{"formula": "HfVSSe3", "sg": "P3m1", "case": "+1% uniaxial strain along [1-100], other dimensions held", "xc": "PBE+D3(BJ)", "density of states N(E) averaged over approximately EF ± 0.4 eV [states/eV per atom]": 0.439, "near-EF spin polarization [%]": 59.79, "maximum spin magnetic moment on a single atom [μ_B]": 1.170, "energy relative to the unstrained structure [meV/atom]": 0.622, "applied uniaxial stress (σ > 0 for tension) [GPa]": 1.113}